First-principles data

With r2SCAN, we obtain for the (1 1 1) face of titanium iron ruthenium silicide TiFeRuSi (F-43m) (nonmagnetic calculation) (remark: may be polar) a surface energy of 3.29 J/m^2.

Calculations on the (121) surface of W2C (Pbcn) with r2SCAN yield a surface energy of 2.87 J/m^2.

With r2SCAN, we obtain for the (1 0 0) face of farringtonite (Mg3(PO4)2) a surface energy of 0.96 J/m^2.

Calculations on the (1 0 -1) face of cadmium iodide CdI (P21/m) with r2SCAN+D4 yield a surface energy of 0.13 J/m^2.

Calculations on the (11-21) surface of ThIr3B2 (P6/mmm) with r2SCAN+rVV10 yield a surface energy of 2.28 J/m^2.

With r2SCAN+rVV10, we obtain for the (01-12) face of gold gallium oxide AuGaO2 (R-3m) a surface energy of 1.08 J/m^2.

Calculations on the (1 0 0) face of α-HfSb2 with r2SCAN yield a surface energy of 0.86 J/m^2.

Calculations on the (0 0 1) face of praseodymium iron cobalt silicide Pr2FeCoSi6 (Cm) (nonmagnetic calculation) with r2SCAN yield a surface energy of 1.47 J/m^2.